low-density amorphous InGaZnO4 (4.75 g/cm³), O atom (bonded to 2 In, 1 Ga and 1 Zn; 3.61 Å from the defect) at interstitial H (charge -1; as H on metal; nearest metals Ga at 1.7 Å, Zn at 1.8 Å, Ga at 3.1 Å, In at 3.4 Å and In at 3.5 Å)
functional: DFT (r2SCAN)
remark: such values missed their lab check; a learned potential made the glass; usually not the lowest form at this charge
¹⁷O quadrupole coupling constant (C_Q): -1.81 MHz
quadrupolar asymmetry parameter η_Q: 0.49

amorphous oxide of In and Zn in the atomic ratio 1:1, O atom (bonded to 1 In and 3 Zn; 3.34 Å from the defect) at interstitial H (charge -1; as H on metal; nearest metals Zn at 1.7 Å, Zn at 1.8 Å, In at 2.2 Å, Zn at 3.3 Å and Zn at 3.3 Å)
functional: DFT (r2SCAN)
remark: such values missed their lab check; a learned potential made the glass; usually not the lowest form at this charge; includes a lasting rearrangement of the glass
¹⁷O quadrupole coupling constant (C_Q): -2.21 MHz
quadrupolar asymmetry parameter η_Q: 0.74

non-crystalline In–Ga–Zn oxide with [In]:[Ga]:[Zn] = 1:3:6, O atom (bonded to 1 Ga and 2 Zn; 3.18 Å from the defect) at interstitial H (charge -1; as a hydroxyl; nearest metals Zn at 2.4 Å, Ga at 2.4 Å, Zn at 2.6 Å, Ga at 2.9 Å and Zn at 3.2 Å)
functional: HSE06 on r2SCAN geometries
remark: such values missed their lab check; a learned potential made the glass; it may ionize in a larger cell; metals trap two of the electrons, and in HSE06 such forms are almost never as stable as charge +1
¹⁷O quadrupole coupling constant (C_Q): 5.41 MHz

non-crystalline In–Ga–Zn oxide with [In]:[Ga]:[Zn] = 2:3:1, O atom (bonded to 2 In, 1 Ga and 1 Zn; 3.47 Å from the defect) at interstitial H (charge +1; as a hydroxyl; nearest metals Ga at 2.6 Å, In at 2.6 Å, Ga at 2.7 Å, In at 2.8 Å and In at 3.0 Å)
functional: DFT (r2SCAN)
remark: such values missed their lab check; a learned potential made the glass
¹⁷O quadrupole coupling constant (C_Q): -2.69 MHz
quadrupolar asymmetry parameter η_Q: 0.89

non-crystalline In–Ga–Zn oxide with [In]:[Ga]:[Zn] = 2:2:1, O atom (bonded to 2 In, 1 Ga and 1 Zn at 1.87 to 2.37 Å), pristine structure from quench run 8
functional: LAK on r2SCAN geometries
remark: such values missed their lab check; a learned potential made the glass
¹⁷O quadrupole coupling constant (C_Q): 1.34 MHz

non-crystalline In–Ga–Zn oxide with [In]:[Ga]:[Zn] = 4:2:3, O atom (bonded to 1 In and 2 Ga; 2.75 Å from the defect) at interstitial H (charge -1; as a hydroxyl; nearest metals Ga at 2.2 Å, Zn at 2.2 Å, Ga at 2.5 Å, Zn at 2.6 Å and In at 3.1 Å)
functional: HSE06 on r2SCAN geometries
remark: such values missed their lab check; a learned potential made the glass; metals trap two of the electrons, and in HSE06 such forms are almost never as stable as charge +1; includes a lasting rearrangement of the glass
¹⁷O quadrupole coupling constant (C_Q): 4.60 MHz

a-Ga2O3, O atom (bonded to 3 Ga; 3.26 Å from the defect) at interstitial H (charge +1; as a hydroxyl; nearest metals Ga at 2.4 Å, Ga at 2.5 Å, Ga at 2.6 Å, Ga at 2.7 Å and Ga at 3.2 Å)
functional: LAK on r2SCAN geometries
remark: such values missed their lab check; a learned potential made the glass
¹⁷O quadrupole coupling constant (C_Q): 6.85 MHz

amorphous In-Ga oxide (In:Ga = 1:5), O atom (bonded to 3 Ga; 2.71 Å from the defect) at interstitial H (charge -1; as a hydroxyl; nearest metals Ga at 2.4 Å, Ga at 2.4 Å, In at 2.5 Å, In at 2.6 Å and Ga at 3.0 Å)
functional: DFT (r2SCAN)
remark: such values missed their lab check; a learned potential made the glass; metals trap two of the electrons, and in HSE06 such forms are almost never as stable as charge +1
¹⁷O quadrupole coupling constant (C_Q): 5.44 MHz
quadrupolar asymmetry parameter η_Q: 0.33

amorphous In-Ga-Zn oxide (In:Ga:Zn = 3:1:2), O atom (bonded to 1 In, 1 Ga and 1 Zn at 1.84 to 2.10 Å), defect-free, quenched sample 4
functional: LAK on r2SCAN geometries
remark: such values missed their lab check; a learned potential made the glass
¹⁷O quadrupole coupling constant (C_Q): 5.53 MHz

non-crystalline In–Ga–Zn oxide with [In]:[Ga]:[Zn] = 4:1:1, O atom (bonded to 3 In and 1 Zn; 3.57 Å from the defect) at interstitial H (charge +1; as a hydroxyl; nearest metals In at 2.7 Å, Ga at 2.7 Å, In at 2.7 Å, In at 2.8 Å and In at 2.9 Å)
functional: LAK on r2SCAN geometries
remark: such values missed their lab check; a learned potential made the glass
¹⁷O quadrupole coupling constant (C_Q): -1.57 MHz

amorphous In-Ga-Zn oxide (In:Ga:Zn = 5:1:6), O atom (bonded to 1 In and 3 Zn; 2.77 Å from the defect) at interstitial H (charge -1; as a hydroxyl; nearest metals Zn at 2.4 Å, Zn at 2.5 Å, In at 2.7 Å, Zn at 2.9 Å and Zn at 3.3 Å)
functional: HSE06 on r2SCAN geometries
remark: such values missed their lab check; a learned potential made the glass; it may ionize in a larger cell; metals trap two of the electrons, and in HSE06 such forms are almost never as stable as charge +1
¹⁷O quadrupole coupling constant (C_Q): 1.54 MHz

non-crystalline In–Ga–Zn oxide with [In]:[Ga]:[Zn] = 1:1:2, O atom (bonded to 1 Ga and 2 Zn; 3.34 Å from the defect) at an O vacancy holding two H (charge +2; as one H on metal and a hydroxyl; the missing O was bonded to 2 In and 2 Zn; nearest metals In at 2.0 Å, Zn at 2.5 Å, In at 2.8 Å, Zn at 3.1 Å and Zn at 3.5 Å)
functional: LAK on r2SCAN geometries
remark: such values missed their lab check; a learned potential made the glass
¹⁷O quadrupole coupling constant (C_Q): 4.54 MHz